DFT results

Within mTASK, the (010) surface plane of monoclinic AlCa₂O₆Ta (space group P2₁/c, monoclinic) (8.1 Å slab) is found to have a theoretical lowest direct band-gap energy E_dir of 4.630 eV.
The (112̄0) surface plane of rhombohedral AcF₆Ga (space group R3̄m, rhombohedral) (7.1 Å slab) was studied in DFT-HSE06, where its theoretical lowest direct band-gap energy E_dir equals 8.445 eV.
The (11-20) surface of CdZn3Se2Te2 (space group R3m) (8.4 Å film) was studied in vdW-DF3-opt1, where its theoretical lowest direct band-gap energy E_dir equals 1.476 eV.
Within HISS, the (010) surface plane of monoclinic ordered Mg₀.₂₅Cd₀.₅Zn₀.₂₅O (space group C2/m, monoclinic) (7.9 Å slab) is found to have a theoretical lowest direct band-gap energy E_dir of 1.911 eV.